DFT results

| Crystal | System | Method | Lattice constant a [Å] | Lattice constant c [Å] |
|---|---|---|---|---|
| layered hexagonal (held flat) Ga0.75Sc0.25N with Al on 16.7% of the cation sites | stress-free, one quasi-random Ga28Sc12Al8N48 cell | r²SCAN+rVV10 | 3.411 | 4.491 |